Computed values

formula  space group  system  functional  remark  result
low-cristobalite SiO<sub>2</sub>(101) (single-silanol coverage: 4.9 nm⁻²)  -  band of the Si-O stretch of OH bonded to Si (mixed with the motion of the slab's own bonds; 4 modes per cell) at the reacting site after the step In-O-H* + HfCl4 → In-O-HfCl3* + HCl (earlier: InMe3 binds at O-H and loses Me as CH4, then H2O replaces the grafted group's Me with OH, releasing CH4 (twice)), 1.6 nm² cell  r2SCAN+rVV10  such values missed their lab check in r2SCAN+rVV10; the product may have lower forms  lowest harmonic frequency in the band 960 cm⁻¹; highest harmonic frequency in the band 984 cm⁻¹; harmonic wavenumber for polarization perpendicular to the surface 976 cm⁻¹; harmonic frequency ω as probed by a surface-parallel IR field 967 cm⁻¹
vanadium nitride VN  P-6m2, hexagonal  manganese substitutional on nitrogen, rich limits set by the pure elements or spontaneous vacancies, ignoring other compounds  optB86b-vdW on r2SCAN geometries  not checked against measurements  solution energy of Mn under V-rich conditions, relative to bulk Mn 4.33 eV; solution energy of Mn under N-rich conditions, relative to bulk Mn 7.07 eV
NH2NH adsorbed on Ir(211) precovered with 1.6 (MeCp) per nm²  -  1.82 nm² cell  r2SCAN+rVV10//rev-vdW-DF2  the same calculation in rev-vdW-DF2 missed its lab check on clean surfaces; the clean surface's cell may differ in width  change in adsorbate binding energy from the clean surface (positive = weakened, negative = strengthened) 0.30 eV
V_N near the HfO<sub>2</sub>/GaN(0001) interface  -  4.1 Å into the GaN from interface 1, the Ga face, (0001), of GaN against HfO2, at a site bonded to 4 Ga  DFT-r2SCAN  one site in one model; shallow levels aren't counted  stable charge state q at E<sub>F</sub> = E<sub>V</sub> (GaN) 3 e; q (E<sub>F</sub> at GaN CBM) 0.00 e
ordered In<sub>0.5</sub>Ga<sub>0.5</sub>As  -  Ga primary knock-on atom (PKA), CuAu-ordered zinc blende structure, bonded to 4 As, 144-atom cell at 0 K, kicked along [0.33 -1 -0.5], 25° from pointing at a bonded neighbour, on a line that passes 1.0 Å from the As atom 2.3 Å ahead, one trajectory after a recoil of 11.9 eV  r2SCAN molecular dynamics  -  PKA kinetic energy at t = 654.13 fs 0.20 eV; PKA kinetic energy at t = 976.63 fs 0.14 eV
F-doped anatase TiO<sub>2</sub> (I41/amd) with 3.12% of the O sites substituted (1.8×10²¹ cm⁻³)  -  periodic array of neutral dopants, at the undoped r2SCAN lattice, no spin-orbit coupling  TASK on r2SCAN geometries  the same calculation in HSE06 missed its lab check  optical effective mass for E ∥ c (pure host, rigid bands, equal electron count) 13.3 mₑ; m<sub>opt</sub>,⊥c (undoped host, RBA, matched electron concentration) 0.774 mₑ
cubic Y2O3  Ia-3  Al on Y's site next to Ca on Y's site, charge 0, spin 1/2, on the Y site with 6 O at a mean 2.28 Å and the Y site with 6 O at a mean 2.28 Å, about C1 symmetry, nucleus: Y with 6 O at 2.24 to 2.35 Å, 5.0 Å from the atom with the most spin  DD-PBE0 on HSE06 geometries  a lower, rearranged state exists; the isotropic part lacks core polarization  ⁸⁹Y isotropic hyperfine coupling constant -0.60 MHz; A<sub>dip</sub>(⁸⁹Y) (A∥ = A<sub>iso</sub> + 2A_dip) -0.39 MHz
hexagonal La2O3  P-3m1  N on O's site, net spin 1 μB at charge 0 and 0 μB at charge -1  DFT-HSE06  the host also self-traps holes; such energies were too low in their lab check  vertical emission energy for radiative hole capture at charge state -1 1.43 eV; vertical photoionization energy for hole emission from charge state 0 3.19 eV
ordered Hf<sub>0.5</sub>Zr<sub>0.5</sub>O<sub>2</sub>  Pc, monoclinic  gold substitutional on hafnium, net spin 1 μB at charge -4 and 0 μB at charge -5, in a metastable form at charge -4  DFT-HSE06  one charge is never the lowest (negative U); it has rearranged away from the named sites; an unsure charge correction; such values missed their lab check  free-to-bound emission linewidth at 0 K (electron capture in charge state -4) 0.47 eV
monoclinic HfO2  P21/c  Sr on Hf's site next to interstitial Li, charge -1, atom: Sr with 7 O at 2.28 to 2.51 Å, part of the defect  r2SCAN ΔSCF  such values missed their lab check, which had only other elements  Sr 3d XPS chemical shift vs. Sr on the Hf site (q = -2) 0.30 eV; initial-state contribution to the Sr 3d core-level shift relative to substitutional Sr on the Hf site in charge state -2 0.29 eV; final-state contribution to the Sr 3d core-level shift relative to Sr on the Hf site in charge state -2 0.01 eV
gallium zinc oxide (amorphous, 1 Ga per 1 Zn)  -  O atom (bonded to 2 Ga and 1 Zn; 3.97 Å from the defect) at an O vacancy (charge +2; the missing O was bonded to 3 Ga; nearest metals Ga at 1.8 Å, Ga at 1.8 Å, Ga at 2.3 Å, Zn at 3.3 Å and Zn at 3.4 Å)  HSE06 on r2SCAN geometries  such values missed their lab check; a learned potential made the glass; includes a lasting rearrangement of the glass  ¹⁷O quadrupole coupling C_Q (eQV_zz/h) 4.72 MHz
gas-phase conversion of W(CH<sub>3</sub>O)Cl<sub>5</sub> to W(CH<sub>3</sub>O)<sub>2</sub>Cl<sub>4</sub> via protonolysis by CH<sub>3</sub>OH with release of HCl  -  -  ωB97M-V//ωB97X-D3(BJ)  this method missed its lab check on transition metals' reaction enthalpies  enthalpy change of the reaction at 298 K -63.9 kJ/mol; reaction Gibbs energy Δ<sub>r</sub>G at 100 °C and 1 bar -51.8 kJ/mol; reaction Gibbs energy Δ<sub>r</sub>G at 200 °C and 1 bar -48.6 kJ/mol; reaction Gibbs energy Δ<sub>r</sub>G at 300 °C and 1 bar -45.5 kJ/mol; reaction Gibbs energy Δ<sub>r</sub>G at 400 °C and 1 bar -42.6 kJ/mol
the reaction Ru(CH2CHCHCH2)(PhEt)* → Ru(cyclo[C(CH2CH2)CHCHCHCHCH])(CH2CHCHCH2)* + H* on Ru(10-15) precovered with 1.2 PhEt per nm²  -  1.69 nm² cell, PhEt: ethylbenzene  harmonic transition-state theory on rev-vdW-DF2  this method missed its lab check on clean surfaces' barriers; an adsorbate's ring lies on the surface, and has nearly left its metal; the barrier may be too high, as the path starts above the reactants' lowest state; may be too fast, as any rise to the separated fragments isn't counted  log₁₀ of the forward rate constant k<sub>f</sub> (s⁻¹) at 200 °C 2.7; log₁₀ of the forward rate constant k<sub>f</sub> (s⁻¹) at 300 °C 4.2; log₁₀ of the forward rate constant k<sub>f</sub> (s⁻¹) at 400 °C 5.4
3C-SiC  -  carbon vacancy defect complexed with an aluminum substitutional on silicon, 3C polytype, charge 0, spin 1/2, about Cs symmetry, nucleus: Si with 4 C at 1.88 to 1.90 Å, 3.04 Å from the atom with the most spin  DFT-HSE06  the isotropic part lacks core polarization  smallest-magnitude principal value of the ²⁹Si hyperfine tensor -16.1 MHz; ²⁹Si hyperfine parameter A<sub>2</sub> (principal values ordered by magnitude) -16.5 MHz; ²⁹Si A-tensor eigenvalue of greatest magnitude -21.4 MHz
zinc telluride ZnTe  -  manganese substitutional on zinc, in its lowest form at each charge  DFT-HSE06  not checked against measurements  Ω<sub>rel</sub> at q = 0 6.9 Å³; slope of the defect formation energy versus biaxial strain in the (001) plane (tensile positive) for charge state 0 -19 meV/%; formation energy change per unit tensile strain under [110] uniaxial stress, defect charge 0 -9 meV/%
an O vacancy near the interface of Al2SiO5 on GaN(0001)  -  1.5 Å into the amorphous Al2SiO5 from interface 2, the N face, (000-1), of GaN against Al2SiO5, at a site bonded to 2 Al + 1 Si  DFT-HSE06  one site in one model; the defect moves or rebonds away from this site; its rebonding leaves an atom further out short of a bond  M<sub>tot</sub> (spin) for charge state +2 0.00 μB; shortest Al-Al distance across the vacancy in charge state +2 2.81 Å
α-Al<sub>2</sub>O<sub>3</sub>  -  zirconium substitutional on aluminum complexed with a fluorine substitutional on oxygen, charge -2, atom: Al with 1 F at 1.81 Å and 5 O at 1.97 to 2.10 Å, 1.8 Å from the defect  r2SCAN ΔSCF  such values missed their lab check, which had only other elements  Al 2p BE shift vs. pristine crystal -1.85 eV; initial-state contribution to the Al 2p core-level shift relative to the perfect crystal -1.12 eV; ΔE<sub>B</sub>(Al 2p) due to final-state effects (vs. the pristine host) -0.73 eV
clean Co(0001)  -  Cl atom (in Cl2Mo; bonded to Mo, and to Co of the surface; one of 2 alike) of the adsorbed product of the step MoCl3* → MoCl2* + Cl* (earlier: MoCl5 dissociates at its bond to Cl, then the fragment gives Cl to the face), coverage 1.19 per nm²  RPBE ΔSCF on r2SCAN+rVV10 geometries  not checked against measurements; the product may have lower forms  Cl 2p3/2 binding energy shift relative to Cl bonded to H in gas-phase HCl (work function of the adsorbate-free surface added) -3.96 eV
the reaction Rh(acac)3* → Rh(acac)2* + acac* on Al/Rh-terminated RhAl(110)  -  acac: acetylacetonate  harmonic transition-state theory on rev-vdW-DF2  this method missed its lab check on barriers; the barrier may be far too high, as the path may not begin at the reactant's lowest pose; DFT didn't follow the whole path  log₁₀ of the forward rate constant k<sub>f</sub> (s⁻¹) at 200 °C 2.8; log₁₀ of the forward rate constant k<sub>f</sub> (s⁻¹) at 300 °C 4.8; log₁₀ of the forward rate constant k<sub>f</sub> (s⁻¹) at 400 °C 6.3
Sc(cyclo[C(CH2)CHCHCHCH])(MeCp)2 adsorbed on Sc/Si-terminated ScSi(010) (axes c < a < b)  -  -  RPBE//rev-vdW-DF2  the same calculation in rev-vdW-DF2 missed its lab check; an adsorbate's ring lies on the surface, and has nearly left its metal  formation energy with Sc(s), CH<sub>4</sub>(g) and H<sub>2</sub>(g) as reference states 18.94 eV
magnesium oxide MgO  -  titanium substitutional on magnesium, net spin 0 μB at charge +2 and 1 μB at charge +1  HISS  the carrier changes its orbital on the way; from an extrapolated curve; such barriers missed their lab check, and real ones can be far lower  classical thermal barrier for electron capture from the 1D configuration-coordinate model, starting charge state +2 1.84 eV
H/Si(100)-(2×1) with H-Si-Si-H dimers  -  etch step (*Si)2(*SiH)Si• + NF3(g) → (*Si)2(*SiH)SiF + NF2(g) (the dangling bond taking F from NF3), 1.18 nm² cell  transition-state theory on HSE06-D3(BJ)//r2SCAN+rVV10 with a ωB97M-V cluster correction  r2SCAN+rVV10 missed its lab check on barriers; semilocal DFT tends to lower or remove radicals' barriers  log10 reaction rate (s⁻¹ per free site, from gas, 1 Torr, 25 °C) -1.3; log10 reaction rate (s⁻¹ per free site, from gas, 1 Torr, 250 °C) 0.6; log10 reaction rate (s⁻¹ per free site, from gas, 1 Torr, 600 °C) 1.9; log₁₀[k(25 °C)/s⁻¹] for reaction from the adsorbed complex 7.5
interstitial H atom diffusing along the (131) twin boundary of C54-structure TiSi<sub>2</sub>  -  with a the shortest axis and c the longest  RPBE  not checked against measurements  segregation energy relative to the same defect in bulk TiSi<sub>2</sub> (negative = favourable) -0.28 eV
amorphous-phase Ga<sub>2</sub>O<sub>3</sub>  -  O atom (neighbours Ga at 1.83 Å (which has 4 O), Ga at 2.01 Å (5 O), Ga at 2.10 Å (5 O); 2.22 Å from the defect) at an O vacancy (charge +2; the missing O was bonded to 3 Ga; nearest metals Ga at 1.8 Å, Ga at 2.5 Å, Ga at 2.5 Å, Ga at 2.5 Å and Ga at 3.1 Å)  r2SCAN with half a core hole  such values missed their lab check; a learned potential made the glass; includes a lasting rearrangement of the glass  O K-edge onset energy relative to that of the same atom in the defect-free cell -0.39 eV; E<sub>centroid</sub>(with defect) − E<sub>centroid</sub>(without defect) for the same atom's O K-edge absorption -0.53 eV
an O vacancy with added 2 H near the interface of amorphous SiO2 on amorphous InGaZnO4 (model 2)  -  3.2 Å into the amorphous InGaZnO4 from interface 1  DFT-HSE06  one site in one model; the defect moves or rebonds away from this site; a lower state of another sort isn't counted; an unsure charge correction; a lower structure may be missing; the passivant doesn't stay bonded at the defect; not checked against measurements  total detachment energy of 2 H to free atoms, Fermi level at the valence band edge of amorphous InGaZnO<sub>4</sub> 10.46 eV; passivation energy gain relative to 2 free H atoms (positive = bound), for a midgap Fermi level in a-InGaZnO<sub>4</sub> 7.83 eV
aluminum antimonide AlSb  -  iron substitutional on aluminum, neutral, 5 unpaired electrons  PBEsol (partly with r2SCAN force constants) + T-matrix and Boltzmann transport  the same calculation in r2SCAN missed its lab check; leaves out scattering by the defect's spin or reorientation  defect concentration for a 10% reduction in lattice thermal conductivity at 300 K 1.8e+19 cm⁻³; defect concentration for a 50% reduction in lattice thermal conductivity at 300 K 2.4e+20 cm⁻³
amorphous Ga-Zn oxide (Ga:Zn = 1:5)  -  Zn atom (bonded to 4 O at 1.89 to 2.03 Å), defect-free, quenched sample 6  r2SCAN with semicore states  such values missed their lab check; a learned potential made the glass  ⁶⁷Zn quadrupolar coupling constant C_Q -23.5 MHz
gallium phosphide GaP  -  antimony substitutional on gallium, net spin 1 μB at charge +1 and 0 μB at charge 0  DFT-HSE06  such values missed their lab check  free-to-bound emission linewidth at 0 K (electron capture in charge state +1) 0.11 eV; full width at half maximum of the emission band at 0 K for hole capture at charge 0 0.16 eV
otherwise clean Si(001)-(2×1) surface  -  reaction GeH3* → GeH2* + H* (decomposition of an adsorbed fragment; the group's H moves to a surface Si atom that is three or more bonds from its site) at the two atoms of one dimer (Si-GeH3 and Ge-H), 2.36 nm² cell  transition-state theory on r2SCAN+rVV10  this method missed its lab check on barriers; a bare dimer is flat rather than buckled in some state; a lower path may exist; a spin crossing wasn't calculated; a structure isn't fully relaxed; may be too high, as neighbouring dimers tilt alike at a saddle  base-10 logarithm of the barrier-crossing rate constant in s⁻¹ at 400 °C 7.8; base-10 logarithm of the barrier-crossing rate constant in s⁻¹ at 600 °C 8.9; base-10 logarithm of the barrier-crossing rate constant in s⁻¹ at 800 °C 9.6; base-10 logarithm of the barrier-crossing rate constant in s⁻¹ at 1000 °C 10.1
Ga- and V-codoped o-ZrO<sub>2</sub> (Pca2₁), Ga at 3.12% and V at 3.12% of the cation sublattice  -  stress-free, one quasi-random Zr30GaVO64 cell, single domain, axis 1 the long one and 3 along the polarization as counted from fluorite  DFT-HSE06  not checked against measurements  piezoelectric tensor component e<sub>33</sub> -1.67 C/m2; piezoelectric tensor component e<sub>31</sub> -2.72 C/m2; piezoelectric tensor component e<sub>32</sub> -2.00 C/m2; piezoelectric tensor component e<sub>15</sub> -0.55 C/m2; piezoelectric tensor component e<sub>24</sub> 0.71 C/m2
gaseous Al2Cl6  -  name: aluminium trichloride dimer  G0W0@ωB97X-D3(BJ)//ωB97X-D3(BJ)  -  binding energy of occupied level 1 counted down from the HOMO, degenerate levels counted once 12.2 eV
Y- and Nb-codoped o-HfO<sub>2</sub> (Pca2₁), Y at 6.25% and Nb at 6.25% of the cation sublattice  -  (001) film at +2% biaxial strain, one quasi-random Hf28Y2Nb2O64 cell, uniform polarization reversal with the polar and spacer layers swapping roles  HSE06 on r2SCAN+rVV10 geometries  -  calculated electronic band gap (at the transition state) 4.8 eV